First-principles data

| compound | functional | shortest bond from adsorbate Br to surface Mo [Å] | C-H bond length within the adsorbate [Å] | C-Si bond length within the adsorbate [Å] | Si-Br bond length within the adsorbate [Å] |
|---|---|---|---|---|---|
| adsorbed SiBr3CH3 on Mo(110) | rev-vdW-DF2 | 2.77 | 1.10 | 1.87 | 2.29 |